Simulation summary

With ωB97M-V//ωB97X-D3(BJ), we obtain for the gas-phase dissociation BCl2(NHMe)⁺ → BCl(NHMe) + Cl⁺ (remark: not checked against measurements) a dissociation energy at 0 K of 8.58 eV. Calculations on the O-site Cl dopant in low-density a-InGaZnO4 (5.24 g/cc) (charge -1, as a chloride ion, with two electrons trapped near it, with Cl bonded to Zn at 2.48 Å, In at 2.56 Å, Zn at 2.71 Å) with DFT-r2SCAN (remark: a learned potential made the glass; in a larger cell the conduction band may take its electrons) yield a highest harmonic wavenumber of the defect's atoms, with the host held of 237 cm-1 and a Bader charge of that Cl of -0.69 e. Calculations on the gas-phase dissociation AsMe2(NCO)⁺ → AsMe(NCO) + CH3⁺ with ωB97M-V//ωB97X-D3(BJ) (remark: not checked against measurements) yield a dissociation energy at 0 K of 3.84 eV. With rev-vdW-DF2, we obtain for an adlayer of NH on Ru(10-15) (1.35 nm² cell) a mean formation energy per adsorbate (0.7 per nm², against NH3(g) and H2(g)) of -0.70 eV, a mean formation energy per adsorbate (3.0 per nm², against NH3(g) and H2(g)) of -0.66 eV, a mean formation energy per adsorbate (5.9 per nm², against NH3(g) and H2(g)) of -0.53 eV, a mean formation energy per adsorbate (8.9 per nm², against NH3(g) and H2(g)) of -0.35 eV, a mean formation energy per adsorbate (11.8 per nm², against NH3(g) and H2(g)) of -0.14 eV and a mean formation energy per adsorbate (14.8 per nm², against NH3(g) and H2(g)) of 0.08 eV. Calculations on the decomposition of adsorbed IrF to Ir and F adatoms on Ir(211) precovered with 11.0 × 10¹⁴ O atoms/cm² (in-plane cell area 1.09 nm²) with rev-vdW-DF2 (remark: this method puts whole depositions too far uphill; the layer rearranges into a higher form than its reference, and a lower one may exist; an adsorbed state may be short-lived; the search may have missed a lower arrangement of the layer) yield a reaction energy (each species adsorbed separately) of 0.14 eV. Calculations on SiH2(NMe2)2 adsorbed on amorphous SiO2 with 4.1 OH per nm² (coverage 0.69 × 10¹⁴ cm⁻², molecular state) with ωB97M-V//r2SCAN+rVV10 (remark: the same calculation in r2SCAN+rVV10 missed its lab check; one small patch, and a learned potential made the glass; the surface is metastable, as it has a lower form) yield an adsorption energy (negative if bound) of -0.98 eV. Calculations on gaseous In(OMe) (name: methoxoindium) with ωB97X-D3(BJ) yield a In-O distance of 2.006 Å. Calculations on the gas-phase reaction HfI(NMe2)3 → Hf(NMe2)3 + I with PBE0-D3(BJ) yield a Hf-I distance to the leaving ligand in the reactant of 2.771 Å, a total Wiberg-Mayer bond order to the leaving ligand of 0.85, a relaxed force constant of the bond that breaks of 132 N/m, a Bader charge on the leaving ligand in the reactant of -0.67 e and an electronic dissociation energy to unrelaxed fragments of 444 kJ/mol. With r2SCAN+rVV10//rev-vdW-DF2, we obtain for the reaction BH2N(CH3)2* → N(CH3)2* + BH2* on Mo(321) (remark: not checked against measurements) a reaction energy (each species adsorbed separately) of -0.68 eV. Calculations on the first transition state in the aqueous cleavage of the Si-C bond of Si(OSiH3)(OH)2-CH3 (a cluster model of a low-k organosilicate) by F⁻ (3 further explicit waters, etchant at 1 mol/L, associative path; at this point: Si-F forms) with ωB97M-V/SMD//B3LYP-D4 yield a Si-C Wiberg bond order (bond to the leaving group) of 0.80, an intrinsic atomic orbital charge on the central Si of 1.81 e, an intrinsic atomic orbital charge on the leaving C of -0.92 e and a Si-F Wiberg bond order (forming bond) of 0.19. With rev-vdW-DF2, we obtain for loss of one Cl atom from adsorbed SiCl2F2 to the surface, forming SiClF2* and Cl*, on Si-terminated TaSi2(10-12) a Si-Cl distance in the transition state (breaking bond) of 2.20 Å, a magnitude of the transition state's imaginary frequency (rigid slab) of 93 cm-1, a net Bader charge on the adsorbate in the transition state of -0.31 e and a zero-point correction to the forward barrier of -0.03 eV. Calculations on the reaction Ga* + 3 HCOOH(g) → Ga vacancy holding 3 H + Ga(HCOO)3(g) at a top Ga atom (originally bonded to 3 O) on bare (010) surface of β-Ga2O3 (surface area of 1.37 nm² per cell) with ωB97M-V//r2SCAN+rVV10 (remark: r2SCAN+rVV10 missed its lab check on which materials etch; the surface is metastable, as it has a lower form) yield an overall reaction energy per atom removed of -3.35 eV.